Simulation summary

an Au(100)/SrBi2O4(100) stack was studied in r2SCAN+rVV10 with HSE06 band edges (remark: this method failed a lab check: a barrier's change between two metals on one substrate), where its E_c − E_F at the interface equals 1.80 eV and its E_F − E_v at the interface equals 1.74 eV. Within r2SCAN+rVV10 with HSE06 band edges, monolayer GaTe on Cu3Au(111) (remark: this method failed a lab check: a barrier's change between two contacts, against spectra) is found to have an E_c − E_F at the interface of 0.57 eV and an E_F − E_v at the interface of 1.553 eV.